DFT-PBEsol gives Zr$_{6}$CN$_{4}$O (C2, No. 5) (under biaxial strain of -1.5% in the (001) plane) a DOS near E$_{F}$ (about ±0.4 eV) of 0.303 states/eV per atom, an E(ε) − E(0) of 7.696 meV per atom and a half-trace of the in-plane stress tensor (compression negative) of -6.883 GPa.